Calculated properties

We ran MACE-MPA-0 (machine-learned potential) on wurtzite MgO (P63mc) (+1.6% uniaxial strain along [11-20]) and found that its energy relative to the unstrained structure is 1.227 meV/atom and its uniaxial stress (tension positive) is 1.982 GPa.

When a sheet of TaMoSe3Te (+2% biaxial strain in its plane) is calculated with PET-OMat-S (machine-learned potential), the energy relative to the unstrained structure is 8.541 meV/atom and the avg. in-plane σ_2D (tension > 0) is 1.985 N/m.

We ran PET-OMat-S (machine-learned potential) on ordered Mg0.25Zn0.75O (R3m) (uniaxially strained by +2% along [1-100]) and found that its energy relative to the unstrained structure is 1.919 meV/atom and its uniaxial stress (tension positive) is 2.557 GPa.

When Si4Ge3C (P-43m) (uniaxial ε_[111] = -1.5%, ε_⊥ = 0) is calculated with PET-OMAD-S (machine-learned potential), the energy relative to the unstrained structure is 1.961 meV/atom and the uniaxial stress (tension positive) is -2.544 GPa.

We ran PBE on a 2D slab of ordered SbTa0.5Nb0.5S4 (biaxial strain ε_∥ = +1%) and found that its energy relative to the unstrained structure is 2.197 meV/atom and its avg. in-plane σ_2D (tension > 0) is 0.869 N/m.

We ran MACE-MPA-0 (machine-learned potential) on YMnBi2 (I4/mmm) ((100) plane strained biaxially by +3%) and found that its energy relative to the unstrained structure is 10.56 meV/atom and its ⟨σ_∥⟩ (tension positive) is 2.096 GPa.

We ran PBEsol on BiVO4 (BVO) (P4/nbm) (uniaxial ε_[100] = +2.4%, ε_⊥ = 0) and found that its energy relative to the unstrained structure is 3.722 meV/atom and its uniaxial stress (tension positive) is 3.848 GPa.

When LaYAl2O6 (I-42m) (+1.6% biaxial strain parallel to (001), zero out-of-plane strain) is calculated with PBEsol, the energy relative to the unstrained structure is 6.700 meV/atom and the ⟨σ_∥⟩ (tension positive) is 6.597 GPa.

When ordered In0.2Ga0.8P0.8Sb0.2 (R3m) (uniaxial ε_[0001] = +1%, ε_⊥ = 0) is calculated with LDA, the energy relative to the unstrained structure is 1.060 meV/atom and the uniaxial stress (tension positive) is 1.480 GPa.

We ran PET-OMat-S (machine-learned potential) on MnSeTe (P2_1/c) (uniaxially strained by -2.4% along [001]) and found that its energy relative to the unstrained structure is 6.102 meV/atom and its uniaxial stress (tension positive) is -4.293 GPa.

We ran SevenNet-0 (machine-learned potential) on Nb2CN (Imm2) ((001) plane strained biaxially by +1.5%) and found that its energy relative to the unstrained structure is 9.185 meV/atom and its ⟨σ_∥⟩ (tension positive) is 8.352 GPa.

We ran SevenNet-l3i5 (machine-learned potential) on Mo6Co7 mu phase (+1.6% biaxial strain parallel to (0001), zero out-of-plane strain) and found that its energy relative to the unstrained structure is 12.27 meV/atom and its ⟨σ_∥⟩ (tension positive) is 9.354 GPa.

We ran EAM (force field) on Ta6Mo (C2/m) (uniaxially strained by +1% along [010]) and found that its energy relative to the unstrained structure is 0.808 meV/atom and its uniaxial stress (tension positive) is 1.479 GPa.

When rock-salt LiCl (Fm-3m) (+1% biaxial strain in the (001) plane) is calculated with CHGNet 0.3.0 (machine-learned potential), the energy relative to the unstrained structure is 0.565 meV/atom and the ⟨σ_∥⟩ (tension positive) is 0.458 GPa.

When Zn6STe5 (Cm) ((010) plane strained biaxially by +1%) is calculated with Stillinger-Weber (force field), the energy relative to the unstrained structure is 1.723 meV/atom and the ⟨σ_∥⟩ (tension positive) is 1.005 GPa.

We ran PET-OMat-S (machine-learned potential) on 6H-zinc sulphide ((0001) plane strained biaxially by -3%) and found that its energy relative to the unstrained structure is 17.50 meV/atom and its ⟨σ_∥⟩ (tension positive) is -4.782 GPa.

When Pb2SiSe4 (P2_1/c) (+1.5% biaxial strain parallel to (001), zero out-of-plane strain) is calculated with PBEsol, the energy relative to the unstrained structure is 1.221 meV/atom and the ⟨σ_∥⟩ (tension positive) is 0.506 GPa.

When ordered In0.5Al0.5As0.875Sb0.125 (Pm) ((001) plane strained biaxially by -1%) is calculated with PBE, the energy relative to the unstrained structure is 1.408 meV/atom and the ⟨σ_∥⟩ (tension positive) is -0.842 GPa.

When ordered Al0.5In0.5GaO3 (P-3m1) ((10-10) plane strained biaxially by -1.5%) is calculated with r2SCAN (remark: doubtful: it includes the strain energy of another functional's geometry), the energy relative to the unstrained structure is -0.632 meV/atom.

When ErNbO4 (erbium niobate) (I-4m2) (+2% biaxial strain parallel to (001), zero out-of-plane strain) is calculated with SevenNet-l3i5 (machine-learned potential), the energy relative to the unstrained structure is 13.78 meV/atom and the ⟨σ_∥⟩ (tension positive) is 7.035 GPa.

We ran PET-OMat-S (machine-learned potential) on Li2TeO3 (lithium tellurite) (Cc) ((100) plane strained biaxially by -0.5%) and found that its energy relative to the unstrained structure is 0.153 meV/atom and its ⟨σ_∥⟩ (tension positive) is -0.326 GPa.

We ran PET-OMAD-S (machine-learned potential) on Sc4InN5 (R-3m) (-1.5% biaxial strain in the (0001) plane) and found that its energy relative to the unstrained structure is 7.253 meV/atom and its ⟨σ_∥⟩ (tension positive) is -6.904 GPa.

We ran PET-OMat-S (machine-learned potential) on LiFePO4 (LFP) (R-3) (+4.5% biaxial strain parallel to (0001), zero out-of-plane strain) (remark: not the ground state) and found that its energy relative to the unstrained structure is 28.39 meV/atom and its ⟨σ_∥⟩ (tension positive) is 7.718 GPa.

When TiTaCo6 (P4/mmm) (uniaxially strained by -3% along [100]) is calculated with SevenNet-0 (machine-learned potential), the energy relative to the unstrained structure is 2.707 meV/atom and the uniaxial stress (tension positive) is -2.283 GPa.